formula & system & functional & remark & result \\
\hline
isolated neutral La–Re atom pair & lowest electronic state found, the interaction energy over the bare nuclei's repulsion & scalar-relativistic r2SCAN & not checked against measurements; r2SCAN's free La atom has a configuration that isn't the lowest in CCSD(T); lacks spin-orbit coupling, which matters here & V(r)/[Z₁Z₂e²/(4πε₀r)] at a separation of 1.1 Å 0.00342; V(r)/[Z₁Z₂e²/(4πε₀r)] at a separation of 1.2 Å 0.00230; V(r)/[Z₁Z₂e²/(4πε₀r)] at a separation of 1.3 Å 0.00151; V(r)/[Z₁Z₂e²/(4πε₀r)] at a separation of 1.4 Å 0.000970; V(r)/[Z₁Z₂e²/(4πε₀r)] at a separation of 1.5 Å 0.000592; V(r)/[Z₁Z₂e²/(4πε₀r)] at a separation of 1.6 Å 0.000331 \\
isolated neutral Os–Ir atom pair & lowest electronic state found, the interaction energy over the bare nuclei's repulsion & scalar-relativistic r2SCAN & not checked against measurements & V(r)/[Z₁Z₂e²/(4πε₀r)] at a separation of 1 Å 0.00355 \\